DFT results

Task: estimate the PBEsol result for tetragonal Ag1 Cu1 Pd4 Sc6 (I4/mmm).
Answer: density of states within about 0.4 eV of the Fermi level 0.760 states/eV per atom and energy of mixing from Sc3Pd2Cu and Sc3Pd2Ag in the P4/mmm structure 6.092 meV/atom

Q: What does r2SCAN give for Se_i^0 in tetragonal As1 La2 Se1 (P4/mmm) (32-atom cell)?
A: The density of states within about 0.4 eV of the Fermi level is 0.344 states/eV per atom.

Q: What does PBEsol give for Cd_Al in tetragonal Al4 Au1 Pt1 (P4/mmm) (1 in 16)?
A: The density of states within about 0.4 eV of the Fermi level is 0.360 states/eV per atom.

Q: What does BLYP give for orthorhombic Mg14 Ni1 Sn1 (Amm2)?
A: The density of states within about 0.4 eV of the Fermi level is 0.402 states/eV per atom.

Task: estimate the PBEsol result for monoclinic Ca2 Co4 Ga5 Ge1 (Cm) (close pair).
Answer: density of states within about 0.4 eV of the Fermi level 0.639 states/eV per atom and interaction energy of the pair (negative for attraction) -0.100 eV

Q: What does HSE06 give for Al_Zn in tetragonal As2 Cu1 O2 Y2 Zn1 (P-4m2) (1 in 4)?
A: The density of states within about 0.4 eV of the Fermi level is 0.140 states/eV per atom.

Q: What does vdW-DF give for V_Y^0 in trigonal Ag1 In5 Y3 (P31m) (27-atom cell)?
A: The density of states within about 0.4 eV of the Fermi level is 0.449 states/eV per atom.

Task: estimate the r2SCAN result for Co_Ni (9-fold site) in trigonal Mg1 Ni1 Sc1 (P31m) (1 in 9).
Answer: density of states within about 0.4 eV of the Fermi level 0.778 states/eV per atom

Q: What does r2SCAN give for Al_Mn^0 (site 2 of 2) in tetragonal Al5 Cu1 Mn4 (P4/mmm) (40-atom cell)?
A: The density of states within about 0.4 eV of the Fermi level is 0.442 states/eV per atom, the spin polarisation near the Fermi level is -23.94 %, the net spin moment of the cell is 40.55 μB and the largest spin moment on one atom is 3.061 μB.

Q: What does r2SCAN give for trigonal Co2 Ni1 Si5 Ti1 (P3m1)?
A: The density of states within about 0.4 eV of the Fermi level is 0.390 states/eV per atom.

Task: estimate the r2SCAN result for a neutral As vacancy (site 2 of 3) in AlB3PAs3 (Pm) (32-atom cell).
Answer: density of states within about 0.4 eV of the Fermi level 0.115 states/eV per atom

Q: What does HSE06 give for B_Te (site 2 of 2) in mitrofanovite Pt3Te4 (R-3m) (1 in 16)?
A: The density of states within about 0.4 eV of the Fermi level is 0.272 states/eV per atom.

Task: estimate the r2SCAN result for C_N in orthorhombic As1 In4 N1 P2 (Pmm2) (1 in 4).
Answer: density of states within about 0.4 eV of the Fermi level 0.171 states/eV per atom

Task: estimate the PBEsol result for Pt_Pd (next to 2 Ge and 9 Pd) in monoclinic Ge1 Pd5 (C2/m) (1 in 30).
Answer: density of states within about 0.4 eV of the Fermi level 0.762 states/eV per atom

Task: estimate the HSE06 result for Al_Co in Heusler MnCo2Si (1 in 16).
Answer: density of states within about 0.4 eV of the Fermi level 0.183 states/eV per atom, spin polarisation near the Fermi level 63.28 %, net spin moment of the cell 44 μB and largest spin moment on one atom 3.595 μB

Task: estimate the r2SCAN result for tetragonal Ge4 Ir3 La2 Mg1 (P-4m2).
Answer: density of states within about 0.4 eV of the Fermi level 0.553 states/eV per atom

Task: estimate the r2SCAN+D3(BJ) result for Sb_Te (site 4 of 5) in monoclinic Hf1 Se1 Te1 (Cm) (1 in 10).
Answer: density of states within about 0.4 eV of the Fermi level 0.172 states/eV per atom

Task: estimate the HSE06 result for Bi_Y^0 (11-fold site) in trigonal Bi2 Cu1 Y6 (P31m) (27-atom cell).
Answer: density of states within about 0.4 eV of the Fermi level 0.583 states/eV per atom, spin polarisation near the Fermi level 11.91 %, net spin moment of the cell 10.55 μB and largest spin moment on one atom 0.465 μB

Task: estimate the LDA result for orthorhombic nickel monosilicide (Pmmn).
Answer: density of states within about 0.4 eV of the Fermi level 0.286 states/eV per atom

Q: What does r2SCAN give for Co_Pt^0 in tetragonal Co2 Pt1 Ti1 (P4/mmm) (32-atom cell)?
A: The density of states within about 0.4 eV of the Fermi level is 0.609 states/eV per atom, the spin polarisation near the Fermi level is -81.89 %, the net spin moment of the cell is 15.44 μB and the largest spin moment on one atom is 1.555 μB.

Task: estimate the r2SCAN+SOC result for monoclinic As1 Sc3 Te3 (P21/m).
Answer: density of states within about 0.4 eV of the Fermi level 0.169 states/eV per atom

Q: What does PBEsol give for Hf substituting for Pd (site 1 of 2) in D022 NbPd3 (I4/mmm) (1 in 27)?
A: The density of states within about 0.4 eV of the Fermi level is 0.540 states/eV per atom.

Task: estimate the r2SCAN+SOC result for a neutral Ti vacancy (site 2 of 5) in Ti12ZnGa3 (P4/mmm) (32-atom cell).
Answer: density of states within about 0.4 eV of the Fermi level 1.061 states/eV per atom

Q: What does optB86b-vdW give for Se_N (site 1 of 2) in monoclinic Al5 As1 N4 (Cm) (1 in 12)?
A: The density of states within about 0.4 eV of the Fermi level is 0.098 states/eV per atom.

Q: What does r2SCAN give for AgPd11Cu4B2 (Pm) (far pair) (remark: doubtful: the cells may differ in a second way, such as a distortion that only some of them made, so their differences needn't come from the stated change)?
A: The density of states within about 0.4 eV of the Fermi level is 0.397 states/eV per atom and the interaction energy of the pair (negative for attraction) is -0.029 eV.

Task: estimate the LDA result for CuO (P42/mmc).
Answer: density of states within about 0.4 eV of the Fermi level 0.559 states/eV per atom

Task: estimate the SOGGA result for Sc_Pd^0 in tetragonal Ga4 Pd1 Sc5 (P4/mmm) (40-atom cell).
Answer: density of states within about 0.4 eV of the Fermi level 0.687 states/eV per atom

Q: What does PBEsol give for H_i^0 in orthorhombic Ge3 Zr5 (Fmmm) (32-atom cell)?
A: The density of states within about 0.4 eV of the Fermi level is 0.843 states/eV per atom.

Q: What does optPBE-vdW give for monoclinic Ni1 Si6 W9 (C2)?
A: The density of states within about 0.4 eV of the Fermi level is 0.492 states/eV per atom.

Q: What does r2SCAN+SOC give for Ga_Ge in orthorhombic Ge1 La5 Rh2 (Fmmm) (1 in 4)?
A: The density of states within about 0.4 eV of the Fermi level is 0.876 states/eV per atom.

Task: estimate the PBEsol result for Ni_Pt in hexagonal Pd1 Pt1 Sn1 (P-62m) (1 in 9).
Answer: density of states within about 0.4 eV of the Fermi level 0.335 states/eV per atom

Q: What does r2SCAN give for V_Ni^0 (site 2 of 3) in tetragonal Ca2 Ni3 P4 (P-4m2) (36-atom cell)?
A: The density of states within about 0.4 eV of the Fermi level is 0.477 states/eV per atom.